Ta$_{2}$Mo$_{2}$Se$_{5}$Te$_{3}$ (P3m1) / r2SCAN+rVV10 / lattice constant a: 3.465 Å / c-axis lattice parameter: 26.92 Å
wurtzite MgTe (P63mc), V substituting for Mg, 1 in 18 / r²SCAN / lattice constant a: 4.579 Å / c-axis lattice parameter: 7.427 Å / average distance from the dopant site to its 4 nearest neighbors: 2.761 Å / relative change in volume per atom: -0.280 %
monoclinic LaYSiO5 (Pc), In_Si defect (site 1 of 2), 1 of 4 replaced / r²SCAN / lattice constant a: 9.389 Å / b lattice parameter: 7.436 Å / c-axis lattice parameter: 6.812 Å / average distance from the dopant site to its 4 nearest neighbors: 2.058 Å / relative change in volume per atom: 4.052 %
ZrCuGe (P4/nmm) / r²SCAN / lattice constant a: 3.812 Å / c-axis lattice parameter: 6.720 Å
WAlO$_{4}$ (C2/m), Zn atom occupying an Al lattice site, 16.7% Zn-doped / r²SCAN / lattice constant a: 9.138 Å / b lattice parameter: 5.793 Å / c-axis lattice parameter: 4.573 Å / average distance from the dopant site to its 6 nearest neighbors: 2.047 Å / relative change in volume per atom: 1.827 %
Hg$_{3}$ZnTe$_{4}$ (R3m), Ga atom occupying a Hg lattice site (site 3 of 3), site fraction 1/12 / r²SCAN / lattice constant a: 4.559 Å / c-axis lattice parameter: 44.85 Å / average distance from the dopant site to its 4 nearest neighbors: 2.698 Å / relative change in volume per atom: -0.280 %
Mg$_{13}$Ag$_{2}$ (P$\bar{1}$), Cu atom occupying an Ag lattice site, site fraction 1/6 / r²SCAN (remark: doubtful: the k-mesh, or the interpolation on it, may be too coarse) / lattice constant a: 5.894 Å / b lattice parameter: 7.658 Å / c-axis lattice parameter: 7.788 Å
TiTa$_{2}$Fe$_{3}$ (P4/mmm) / r²SCAN (remark: doubtful) / lattice constant a: 3.035 Å / c-axis lattice parameter: 9.112 Å